First-principles data

ScTa8 [I4/mmm] / LDA / calculated band gap: 0.0 eV
Mn3Pd7 [C2/m] / r²SCAN (remark: not the ground state; doubtful: it includes the strain energy of another functional's geometry) / enthalpy of formation: -0.4 eV per atom
Hf2CuGe [P2_1/m] / HSE06 / average DOS within approximately ±0.2 eV of the Fermi level: 0.576 states/eV per atom
La2VPt3Si4 [P-4m2] / PBEsol+DMFT / largest screened d-shell local moment in the paramagnetic phase: 1.542 Bohr magnetons / largest instantaneous d-shell moment m_inst: 2.406 Bohr magnetons
In4Ga4Se7Te [P1], neutral gallium vacancy defect (Vac_{Ga}) (site 2 of 4), 32-atom supercell / rVV10 (remark: doubtful: the moment doesn't fit the electron count, so bands are partly filled on this k-mesh) / net spin magnetization integrated over the cell: 0.519 Bohr magnetons / maximum site-projected spin moment: 0.066 Bohr magnetons
Li8Ba2Bi3Sb [Pm] / LDA (remark: doubtful: it includes the strain energy of another functional's geometry) / ΔE_mix vs. R-3m Li4BaBi2 and R-3m Li4BaSb2: 0.765 meV atom⁻¹
La5Sb3 [P63/mcm], Ga substituting for Sb, 1 in 12 / WC (remark: doubtful: it includes the strain energy of another functional's geometry) / substitution energy: 1.9 eV
PtNiAl3 [P3m1], neutral aluminum vacancy defect (Vac_{Al}) (site 1 of 9), 45-atom cell, chemical potentials of the pure elements / HSE06 (remark: doubtful: it includes the strain energy of another functional's geometry) / defect formation energy: 3.6 eV
Ge [P43212], (100) surface, 8.9 Å film, hydrogen-capped / HSE06 / VBM depth below vacuum: 5.3 eV
Fe8Zn [I4/mmm], (110) slab, slab thickness = 11.9 Å / PBEsol / surface energy γ: 3.0 J/m^2
MnBeTe2 [Cm] / PBEsol (remark: not the ground state; doubtful: the cell and its end members may not have kept one structure) / ΔE_mix vs. F-43m BeTe and F-43m MnTe: 12.34 meV atom⁻¹
YScRuAg [P4mm], (110) slab, slab thickness = 9.3 Å / optB88-vdW / E_vac − EF: 3.2 eV
AuAsO3 [C2/m], (100) surface, 7.3 Å film / LDA (remark: doubtful: it includes the strain energy of another functional's geometry) / surface energy γ: 1.0 J/m^2
Fe2P-type Pt2Ge [P-62m] / AM05 / average DOS within approximately ±0.4 eV of the Fermi level: 0.248 states/eV per atom
YGaGe [P3m1] / SevenNet-l3i5 (machine-learned potential) / compression modulus: 73 GPa
Ca5Zn2Sb [Fmmm] / r²SCAN / average DOS within approximately ±0.4 eV of the Fermi level: 0.824 states/eV per atom